Calculated properties

V_O + NH complex near the a-Al2O3/a-SiO2 interface, 0.6 Å into the a-Al2O3 from interface 1 | r2SCAN (remark: one site in one model; shallow levels aren't counted) | lowest-formation-energy charge state with the Fermi level at the valence band edge of amorphous Al2O3: 1 e | stable charge state with the Fermi level at the conduction band minimum of a-Al2O3: 0.00 e
amorphous indium gallium oxide with an atomic In:Ga ratio of 1:2, Ga atom (bonded to 5 O at 1.84 to 2.25 Å), non-defective cell, melt-quench realization 7 | LAK on r2SCAN geometries (remark: such values missed their lab check; a learned potential made the glass) | ⁷¹Ga quadrupolar coupling constant C_Q: 18.3 MHz
Ce-doped CaTiO3 perovskite (1 Ce replacing Ti per 8 f.u.), stress-free, space group P1, pseudocubic axes a ≤ b ≤ c | r2SCAN+rVV10 (remark: this method missed its lab check; the cell is polar, so this may be a frozen ferroelectric's response) | soft-mode frequency ω_s in the a direction: 111 cm-1 | soft-mode wavenumber along b: 111 cm-1 | frequency of the soft mode polarized along c: 119 cm-1 | proportion of the ionic dielectric response along a arising from the soft phonon: 0.18 | soft-mode dielectric strength normalised to the sum over all polar phonons (E ∥ b): 0.20 | proportion of the ionic dielectric response along c arising from the soft phonon: 0.12
Sc-O bond scission of Sc(OH)2(H2O)-OSi(OH)3 by water in aqueous solution, as a cluster model of Sc silicate, neat H₂O, hydrolytic route, 3 added explicit H₂O | PBE0-D3(BJ)/SMD//B3LYP-D4 (remark: this method missed its lab check; includes the metal's uptake of water; the metal may hold too few waters; forms with a further bridge, which can be much lower, were left out) | ΔG_RC relative to isolated reactants (T = 25 °C): -42.7 kJ mol⁻¹ | Gibbs energy of activation Δ‡G from separated reactants (scandium–oxygen bond cleavage, T = 25 °C): 3.2 kJ mol⁻¹ | Gibbs free energy of the product complex relative to the separated reactants at 25 °C: -24.3 kJ mol⁻¹
β-Si3N4(0001) with 6.0 NH2 and 6.0 NH per nm², band of the rock of NH2 bonded to Hf (one mode per cell) at the reacting site after the step N-HfCl(NH2)2* + NH3 → N-Hf(NH2)3* + HCl (earlier: HfCl4 binds at N-H and loses Cl as HCl, then NH3 replaces the grafted group's Cl with NH2, releasing HCl (twice)), 1.5 nm² cell | r2SCAN+rVV10 (remark: the product may have lower forms; less sure, as it couples to atoms that were held) | band composition (share of the assigned motion): 59 %
o-hafnium oxide (space group Pca2_1), W atom occupying a Hf lattice site, charge -2, spin 1, about C1 symmetry, nucleus: Hf with 8 O at 2.03 to 2.76 Å, 3.7 Å from the atom with the most spin | DD-PBE0 on HSE06 geometries (remark: hardly checked against measurements for such a metal; this charge is never the stable one; the electron may be partly the host's own; the isotropic part lacks core polarization) | isotropic component of the ¹⁷⁷Hf hyperfine tensor: 7.76 MHz | ¹⁷⁷Hf anisotropic hyperfine parameter b (A∥ = a + 2b): 0.25 MHz
amorphous 2:1:3 indium-gallium-zinc oxide, Zn atom (bonded to 4 O; to 5 O without the defect; 3.30 Å from the defect) at an O vacancy (charge 0; the missing O was bonded to 1 In and 2 Zn; nearest metals Zn at 1.2 Å, In at 1.8 Å, Zn at 2.5 Å, Zn at 3.3 Å and Zn at 3.3 Å) | HSE06 on r2SCAN geometries (remark: such values missed their lab check; a learned potential made the glass) | C_Q(⁶⁷Zn): 14.9 MHz
Mo substituting for Ru at the Σ3 (111)[1-10] symmetric tilt grain boundary in RuAl with the CsCl structure, 0.62 nm² per solute atom | PBEsol (remark: not checked against measurements) | minimum segregation energy over all sites, relative to a substitutional site in bulk RuAl (negative if bound): -0.77 eV
polar orthorhombic (Pca21) Hf0.5Zr0.5O2 with Sc on 12.5% of the cation sites and compensating vacancies on 3.12% of the O sites, (001) film at -2% biaxial strain, one quasi-random Hf14Zr14Sc4O62 cell, uniform polarization reversal through the tetragonal structure | LDA (remark: the same calculation in r2SCAN+rVV10 missed its lab check; the polar phase is strongly distorted; real films switch at far lower fields) | ideal coercive field from the steepest point of the switching energy profile, forward: 9.7 MV/cm | intrinsic E_c from the steepest slope of the path (backward): 7.8 MV/cm
insertion channel of the gas-phase SiHCl + In(CH3)3 reaction leading to In(SiHClCH3)(CH3)2 | collision theory for hard spheres 5 Å across (remark: not checked against measurements; no saddle was found, and the real rate may be far lower; may be far slower at low pressure) | upper bound on log10(k_∞/cm³ molecule⁻¹ s⁻¹) at 100 °C: -9.5 | upper bound on log10(k_∞/cm³ molecule⁻¹ s⁻¹) at 200 °C: -9.4 | upper bound on log10(k_∞/cm³ molecule⁻¹ s⁻¹) at 300 °C: -9.4 | upper bound on log10(k_∞/cm³ molecule⁻¹ s⁻¹) at 400 °C: -9.4
amorphous indium zinc oxide with an atomic In:Zn ratio of 2:1, In atom (bonded to 6 O; 3.50 Å from the defect) at an O vacancy (charge +2; the missing O was bonded to 3 In; nearest metals In at 2.4 Å, In at 2.5 Å, Zn at 2.8 Å, In at 3.2 Å and In at 3.4 Å) | r2SCAN (remark: not checked against measurements; a learned potential made the glass; without the cell's charged background, about 0.2 eV higher per unit of positive charge; with the core hole its sign may differ) | In 1s binding energy shift without final-state effects, relative to the In average in the defect-free film: 0.31 eV | initial-state chemical shift of the In 1s XPS binding energy from the same atom's defect-free value: 0.12 eV
bare anatase TiO2(001) surface, etch step *TiCl + HCl(g) → *TiCl-Cl + H (on 1 O) (HCl splitting its H-Cl bond; once the site has reacted with 1 HCl), in-plane supercell area: 1.28 nm2 | RPBE//r2SCAN+rVV10 (remark: not checked against measurements; the surface is metastable, as it has a lower form) | adsorption energy E_ads prior to reaction, with negative values for exothermic adsorption: 0.15 eV
TaAl3 (tantalum trialuminide) (space group I4/mmm), D0_22, uniaxial-strain loading perpendicular to (110), no lateral relaxation | r2SCAN | true tensile stress σ at ε = 1.2%: 3.83 GPa | true tensile stress σ at ε = 3%: 8.80 GPa | true tensile stress σ at ε = 6%: 15.4 GPa | true tensile stress σ at ε = 9%: 20.2 GPa | true tensile stress σ at ε = 12%: 23.6 GPa | true tensile stress σ at ε = 15%: 25.8 GPa
gaseous GeCl2(C2H4), name: dichloro(ethylene)germanium | binary-encounter-Bethe (BEB) theory on G0W0 levels//ωB97X-D3(BJ) (remark: not checked against measurements) | total electron-impact ionization cross section at 70 eV: 16.4 Å² | total electron-impact ionization cross section at 100 eV: 15.5 Å² | total electron-impact ionization cross section at 200 eV: 11.8 Å² | total electron-impact ionization cross section at 500 eV: 6.66 Å² | total electron-impact ionization cross section at 1000 eV: 3.97 Å²
the reaction Rh(EtCp)(cod)* + O* → Rh(cyclo[CH2CH2CHCHCH2CHCHCH])(EtCp)* + OH* on Rh(211) precovered with 7.9 O per nm², 1.78 nm² cell, cod: 1,5-cyclooctadiene | rev-vdW-DF2 (remark: the layer rearranges into a higher form than its reference, and a lower one may exist) | transition-state C–H bond length for the bond being broken: 1.33 Å | r(H···O) of the newly forming bond in the transition structure: 1.28 Å | imaginary frequency of the transition state (magnitude, rigid slab): 1450 cm-1 | net QTAIM charge on the adsorbate in the transition state: 0.06 e | ΔE_ZPE‡ for the forward reaction: -0.17 eV
amorphous In-Ga-Zn oxide (In:Ga:Zn = 1:2:1), Ga atom (bonded to 4 O; 2.84 Å from the defect) at an O vacancy holding one H (charge +1; as H on metal; the missing O was bonded to 2 Ga and 1 Zn; nearest metals Ga at 1.6 Å, Zn at 2.6 Å, Ga at 2.7 Å, Ga at 2.9 Å and Ga at 3.1 Å) | r2SCAN (remark: not checked against measurements; a learned potential made the glass; without the cell's charged background, about 0.2 eV higher per unit of positive charge; with the core hole its sign may differ) | Ga 1s binding energy shift without final-state effects, relative to the Ga average in the defect-free film: 0.27 eV | initial-state chemical shift of the Ga 1s XPS binding energy from the same atom's defect-free value: 0.20 eV
MoS2 (molybdenum disulfide), lattice Mo atom given an initial recoil energy, 2H, bonded to 6 S, 150 atoms at 0 K, r2SCAN+rVV10 lattice, kick [-1 0.52 0.48 0.11], 36° off bond, 0.9 Å impact parameter with the Mo atom 3.0 Å ahead | r2SCAN molecular dynamics | peak kinetic energy of the most energetic secondary recoil for a primary recoil of 6.91 eV: 1.3 eV | peak kinetic energy of the most energetic secondary recoil for a primary recoil of 11.9 eV: 2.5 eV | peak kinetic energy of the most energetic secondary recoil for a primary recoil of 17.2 eV: 3.6 eV | peak kinetic energy of the most energetic secondary recoil for a primary recoil of 20.6 eV: 4.4 eV | peak kinetic energy of the most energetic secondary recoil for a primary recoil of 24.8 eV: 5.3 eV | peak kinetic energy of the most energetic secondary recoil for a primary recoil of 29.7 eV: 6.9 eV
GaN(10-10) with F singly capping each top Ga and H singly capping each top N, after replacing 3.0 N per nm² with 3 F each, in-plane supercell area: 0.99 nm2 | r2SCAN+rVV10 (remark: a rebuilt layer, which a real surface needn't reach) | E_v of the slab's upper half relative to E_vac: -8.47 eV | local LUMO energy in the slab's upper half (vacuum level as zero): -5.54 eV
an N dangling bond (backed by three Ga) with added Cl near the interface of Si3N4 on the polar faces of Al0.25Ga0.75N, 1.0 Å into the Al0.25Ga0.75N from interface 2, the N face, (000-1), of Al0.25Ga0.75N against Si3N4 | HISS (remark: one site in one model; the site was built around H, so may be tight; a lower structure may be missing; the passivant also bonds to other atoms; not checked against measurements) | passivation reaction energy relative to Cl2 molecules, with the Fermi level at Al0.25Ga0.75N midgap (negative if exothermic): 1.23 eV | HCl-based passivation reaction energy with 1/2 H2 by-product (negative if exothermic), Fermi energy at mid-gap of Al0.25Ga0.75N: 2.25 eV
AlN(0001) surface with three F atoms per four surface Al atoms, C atom (bonded to 3 H and N; C-N 1.49 Å) of intact adsorbed HNMe2, adsorbed at a surface density of 1.00 × 10¹⁴ per cm² | r2SCAN+rVV10 (remark: the slab has an unscreened polarization field; a bond of the surface opens) | length of the shortest carbon–hydrogen bond: 1.09 Å | max. C-H bond distance: 1.10 Å | height above the topmost non-hydrogen atom of the adsorbate-free surface: 0.6 Å
amorphous Ga2O3, O atom (bonded to 3 Ga at 1.84 to 1.99 Å) (the lower in coupling of 2 such), defect-free, quenched sample 8 | r2SCAN with semicore states (remark: such values missed their lab check; a learned potential made the glass) | ¹⁷O C_Q: 5.00 MHz
AlSc (space group Pm-3m), La diffusion by exchange with a vacancy, initial configuration La on Al site plus V(Al), ground-state pair has La shifted to the Sc site | RPBE on r2SCAN geometries (remark: not checked against measurements; may not be converged with the cell's size; the host rearranges differently round the pair and the lone vacancy) | solute–vacancy binding enthalpy at 0 K (positive when the pair is bound): 1.13 eV
gas-phase dissociation Hf(NMe2)3(OiPr)⁺ → Hf(NMe2)2(OiPr) + NMe2⁺ (rearranged) | ωB97M-V//ωB97X-D3(BJ) (remark: not checked against measurements) | dissociation energy (T = 0 K): 2.88 eV
bare Mo(110), one impact of a neutral 5 eV Cl atom, incident along the normal, on a line that passes 0.87 Å from Mo at the top and 0.84 Å from Mo 2.1 Å below the top, slab at 0 K | r2SCAN (remark: not checked against measurements; one trajectory, not a mean) | ΔE_final of the relaxed Cl-holding slab and everything that left it, at rest, relative to the untouched slab plus free Cl: -4.32 eV
amorphous indium gallium oxide with an atomic In:Ga ratio of 3:1, In atom (neighbours O at 2.16, 2.18, 2.21, 2.29, 2.39 and 2.60 Å; H at 1.84 Å; nearest metal In at 3.28 Å; 1.84 Å from the defect) at interstitial H (charge -1; as H on metal; nearest metals In at 1.8 Å, In at 2.1 Å, In at 2.3 Å, In at 2.8 Å and In at 3.5 Å) | r2SCAN (remark: not checked against measurements; a learned potential made the glass; usually not the lowest form at this charge; without the cell's charged background, about 0.2 eV higher per unit of positive charge; with the core hole its sign may differ) | In 1s binding energy shift without final-state effects, relative to the In average in the defect-free film: 0.17 eV | initial-state chemical shift of the In 1s XPS binding energy from the same atom's defect-free value: -0.22 eV
wet-etch step in which aqueous H2O2 breaks the Ti-O bond of the TiO2 cluster model Ti(OH)3-OTi(OH)3 while keeping its own O-O bond, with 3 extra explicit water molecules and 1 M etchant, route where the new group first attaches to the metal | ωB97M-V/SMD//B3LYP-D4 (remark: this method missed its lab check; the metal has fewer neighbors than in many solids, so may react far more easily than its film; the metal may hold too few waters; ωB97M-V's barriers on metals are below measured ones; forms with a further bridge, which can be much lower, were left out) | contribution of the gas-phase electronic energy to Δ‡G at T = 25 °C: 57.9 kJ mol⁻¹ | continuum solvation component of the Gibbs free energy barrier at 25 °C: -6.6 kJ mol⁻¹ | zero-point component ΔE_ZPE of the Gibbs activation energy at 25 °C: -3.7 kJ mol⁻¹ | thermal enthalpy correction to ΔG‡ (excluding ZPE) at 25 °C: -0.9 kJ mol⁻¹ | -TΔS term in the Gibbs free energy barrier at 25 °C: 0.3 kJ mol⁻¹
ZrCpCl3_ads + AlI2_ads → ZrCpCl2_ads + AlClI2_ads on Al-terminated D0_23-ZrAl3(110) | r2SCAN+rVV10//rev-vdW-DF2 (remark: this method puts whole depositions too far uphill) | ΔE_rxn (species adsorbed separately): -0.46 eV
the gas-phase dissociative ionization e⁻ + Co(OAc)3 → Co(OAc)2 + OAc⁺ (rearranged) + 2 e⁻ | r2SCAN-D4//ωB97X-D3(BJ) (remark: not checked against measurements) | thermochemical reaction threshold ΔE(0 K): 10.68 eV
a Ga dangling bond (backed by three N) with Zn in place of the Ga near the interface of SiO2 on the polar faces of GaN, 0.6 Å into the GaN from interface 1, the Ga face, (0001), of GaN against SiO2 | r2SCAN (remark: one site in one model; not checked against measurements) | passivation reaction energy (negative if exothermic) exchanging atoms with hcp Zn and α-Ga (Fermi level at mid-gap of GaN): 0.52 eV
dissociation of adsorbed SiHOCH(CH3)2 into adsorbed SiOCH(CH3)2 and H on Si/Ti-terminated C54 TiSi2(131) (a < b < c setting) | harmonic transition-state theory on r2SCAN+rVV10//rev-vdW-DF2 (remark: the same calculation in rev-vdW-DF2 missed its lab check on barriers) | log10 k_fwd (s⁻¹) at 200 °C: 6.4 | log10 k_fwd (s⁻¹) at 300 °C: 7.6 | log10 k_fwd (s⁻¹) at 400 °C: 8.4 | log10(k_rev/s⁻¹) at 300 °C, per site at unit coverages: 8.4
HfSiO4 (space group I41/amd), Al on Si's site next to interstitial H, charge -1, spin 1/2, about C1 symmetry, nucleus: O with 1 Al at 1.74 Å and 2 Hf at 2.04 to 2.15 Å, 2.13 Å from the atom with the most spin | DD-PBE0 on HSE06 geometries (remark: this charge is never the stable one) | ¹⁷O A_iso: -39.4 MHz | ¹⁷O anisotropic hfi parameter (A∥ − a)/2: -9.55 MHz | nuclear quadrupole coupling constant of ¹⁷O: 1.42 MHz | spin density integrated over the atom's Voronoi cell: 0.054 electrons
amorphous Si2N2O with 1.7 NH2, 3.4 OH and 3.4 NH per nm², after adsorbing 5.1 HCl per nm², 1.18 nm² cell | r2SCAN+rVV10 (remark: a rebuilt layer, which a real surface needn't reach; one patch of a glass that a learned potential made; the starting surface has a lower form) | average Bader charge on added H atoms coordinated to 1 N: 0.47 e | d(H-N), mean for added H bonded to 1 N: 1.037 Å